- (221) Mo₂IrB₂ surface (space group Pnnm, No. 58): DFT-PBEsol work function 5.0 eV